Computed values

Crystal	Symmetry	Theory	Result
monoclinic BiSbSeTe2	Cm	r2SCAN meta-GGA	average distance from Se to its 3 nearest neighbors 2.973 Å
monoclinic NbW3Se3S5	Pm	r²SCAN+D3(BJ)	average distance from Se to its 3 nearest neighbors 2.593 Å; average distance from S to its 3 nearest neighbors 2.439 Å
ZrSe2	P21/c	r2SCAN meta-GGA	average distance from Se to its 3 nearest neighbors 2.742 Å
triclinic HfSnSe3S	P1	GGA-PBEsol	average distance from Se to its 3 nearest neighbors 2.697 Å